Computed values

| Formula | Symmetry | Functional | Stiffness matrix element C44 [GPa] | Highest Γ-point phonon frequency of the simulation cell [cm-1] | Polycrystalline Poisson's ratio ν (Hill average) | v$_L$ (polycrystal) [km/s] | Polycrystalline transverse sound velocity [km/s] | Elastic Debye temperature θ$_D$ [K] |
|---|---|---|---|---|---|---|---|---|
| Ge$_4$S$_6$SeTe | R3m, rhombohedral | PET-OMat-S (machine-learned potential) | 20.22 | 316.6 | 0.286 | 4.210 | 2.304 | 274.6 |